Computed values

DFT (r2SCAN) run on OsBeGe (Fdd2) finished: E_f = -0.2 eV atom⁻¹
hybrid DFT (HSE06) run on Na3SbO4 (P2/c) finished: calculated bandgap = 4.2 eV
hybrid DFT (HSE06) run on tetragonal KN3 (P4/mmm) finished: calculated smallest direct band-gap energy Eg,dir = 4.87 eV
DFT-PBEsol run on trigonal RbSrAu2Sb2 (P-3m1) finished: resistivity of a square wire of width 8 nm at room temperature = 27.2 μΩ-cm
DFT (r2SCAN) run on triclinic Na2Ca5I12 (P-1) finished: LTC in the direction of easiest heat flow at room temperature from the phonon Boltzmann equation at the r2SCAN level = 0.61 W m⁻¹ K⁻¹, r2SCAN BTE mean free path Λ50 at 50% thermal conductivity accumulation at room temperature = 13.7 nm, lattice contribution to the thermal conductivity at room temperature (directional average, single isotope per element, r2SCAN + BTE) = 0.45 W m⁻¹ K⁻¹, τ_4ph⁻¹/τ_tot⁻¹ for heat-carrying modes (r2SCAN-BTE, T = 300 K) = 20 %
DFT (r2SCAN) run on rhombohedral BiAsTeS2 (R3m) finished: electronic contribution to the dielectric constant = 18.75
a fit to the RPA's screening (on r2SCAN's bands) run on rhombohedral KCd4P3 (R-3m) finished: range-separation parameter μ = 1.20 Å⁻¹
r2SCAN, from the optical spectrum run on orthorhombic ReTcP (Pnma) finished: intraband plasma frequency = 4.12 eV
DFT (r2SCAN) run on monoclinic Li2Pb2O5 (C2/m) finished: V/N = 13 Å³ per atom
DFT (r2SCAN) run on trigonal Cu2ScS4 (P-3m1) finished: ρ = 3.82 g/cc, energy above the lowest-energy combination of other phases = -31 meV per atom, energy of cohesion = 4.36 eV atom⁻¹, N(EF) = 0.25 per eV per atom
hybrid DFT (HSE06) run on tetragonal Na2CdGeS4 (I-4) finished: calculated bandgap = 3.4 eV
DFT (r2SCAN) run on rhombohedral LiYS2 (R-3m) finished: V/N = 20 Å³ per atom
DFT (r2SCAN) run on orthorhombic LaCoGe2 (Cmcm) finished: V/N = 19 Å³ per atom
derived from a calculation of masses (PBEsol's bands fitted to HSE06's, with spin-orbit coupling) run on trigonal SiAsH (P3m1) finished: limited electron density-of-states effective mass (HSE06) = 1.05 m0
PBEsol with the coupling to phonons run on LuScS2 (Pmmn) finished: γ = 7.80 mJ/(mol K²)
rev-vdW-DF2 run on trigonal BiTeI (P3m1) finished: ρ = 6.70 g/cc, energy above the lowest-energy combination of other phases = -32 meV per atom; vs measured: density 6.91 g/cm³ (experimental density)